DFT results

According to r2SCAN, Mn2NiCuN (P4/mmm) has a 400–700 nm absorption cross section per volume of a sphere in water in the small-particle limit of 14 μm²/μm³ and a 700–1350 nm absorption cross section per volume of a sphere in water in the small-particle limit of 7.4 μm²/μm³.
At the r2SCAN level, AgPd2AuO4 (P2/m) shows a 400–700 nm absorption cross section per volume of a sphere in water in the small-particle limit of 16 μm²/μm³ and a 700–1350 nm absorption cross section per volume of a sphere in water in the small-particle limit of 3.6 μm²/μm³.
At the r2SCAN level, Sr2MgRh2 (Immm) shows a 400–700 nm absorption cross section per volume of a sphere in water in the small-particle limit of 19 μm²/μm³ and a 700–1350 nm absorption cross section per volume of a sphere in water in the small-particle limit of 7.6 μm²/μm³.
At the r2SCAN level, SrIn2Ga2 (I4/mmm) shows a 400–700 nm absorption cross section per volume of a sphere in water in the small-particle limit of 12 μm²/μm³ and a 700–1350 nm absorption cross section per volume of a sphere in water in the small-particle limit of 4.4 μm²/μm³.
According to r2SCAN, Ca3Ag6In5 (Immm) has a 400–700 nm absorption cross section per volume of a sphere in water in the small-particle limit of 23 μm²/μm³ and a 700–1350 nm absorption cross section per volume of a sphere in water in the small-particle limit of 4.2 μm²/μm³.
According to r2SCAN, RuPt3 (P4/mmm) has a 400–700 nm absorption cross section per volume of a sphere in water in the small-particle limit of 8.5 μm²/μm³ and a 700–1350 nm absorption cross section per volume of a sphere in water in the small-particle limit of 1.6 μm²/μm³.
According to r2SCAN, Y3Ni2Ga9 (Immm) has a 400–700 nm absorption cross section per volume of a sphere in water in the small-particle limit of 12 μm²/μm³ and a 700–1350 nm absorption cross section per volume of a sphere in water in the small-particle limit of 4.5 μm²/μm³.
According to r2SCAN, ordered Ta2Sn0.5Ge0.5C (P-6m2) has a 400–700 nm absorption cross section per volume of a sphere in water in the small-particle limit of 15 μm²/μm³ and a 700–1350 nm absorption cross section per volume of a sphere in water in the small-particle limit of 4.6 μm²/μm³.
At the r2SCAN level, Ca2Pd5Cu2Ge (P4/mbm) shows a 400–700 nm absorption cross section per volume of a sphere in water in the small-particle limit of 17 μm²/μm³ and a 700–1350 nm absorption cross section per volume of a sphere in water in the small-particle limit of 5.8 μm²/μm³.
At the r2SCAN+rVV10 level, SnBi (I-4m2) shows a 400–700 nm absorption cross section per volume of a sphere in water in the small-particle limit of 7.3 μm²/μm³ and a 700–1350 nm absorption cross section per volume of a sphere in water in the small-particle limit of 1.3 μm²/μm³.
According to r2SCAN, LaRhN3 (Cmmm) has a 400–700 nm absorption cross section per volume of a sphere in water in the small-particle limit of 17 μm²/μm³ and a 700–1350 nm absorption cross section per volume of a sphere in water in the small-particle limit of 7.4 μm²/μm³.
At the r2SCAN+rVV10 level, La4Bi2PSe (P2/m) shows a 400–700 nm absorption cross section per volume of a sphere in water in the small-particle limit of 11 μm²/μm³ and a 700–1350 nm absorption cross section per volume of a sphere in water in the small-particle limit of 4.7 μm²/μm³.
At the r2SCAN level, YMg2Rh4Sn (R-3m) shows a 400–700 nm absorption cross section per volume of a sphere in water in the small-particle limit of 20 μm²/μm³ and a 700–1350 nm absorption cross section per volume of a sphere in water in the small-particle limit of 5.4 μm²/μm³.
At the r2SCAN level, Hf3NiIr2ZnGa2 (Amm2) shows a 400–700 nm absorption cross section per volume of a sphere in water in the small-particle limit of 12 μm²/μm³ and a 700–1350 nm absorption cross section per volume of a sphere in water in the small-particle limit of 4.3 μm²/μm³.
According to r2SCAN, NiAu3 (P4/mmm) has a 400–700 nm absorption cross section per volume of a sphere in water in the small-particle limit of 20 μm²/μm³ and a 700–1350 nm absorption cross section per volume of a sphere in water in the small-particle limit of 3.3 μm²/μm³.
At the r2SCAN level, Dy2Pd2In (P4/mbm) shows a 400–700 nm absorption cross section per volume of a sphere in water in the small-particle limit of 19 μm²/μm³ and a 700–1350 nm absorption cross section per volume of a sphere in water in the small-particle limit of 6.4 μm²/μm³.